DFT results

- Si [Fd-3m], O on Si's site at the perfect 60° dislocation, Burgers vector 1/2⟨110⟩, line along ⟨110⟩, glide plane (111), core structure: glide set, with a 5/7 ring and its core atoms paired along the line, one defect per 15.4 Å of line: HSE06 on r2SCAN geometries (remark: not checked against measurements) equilibrium charge state q at the dislocation core for EF = E_VBM + Eg/2 0.00 e, lowest-formation-energy charge state in the bulk crystal, EF at midgap 0.00 e, (0/-1) transition level above the bulk valence band maximum for the defect in bulk material 0.81 eV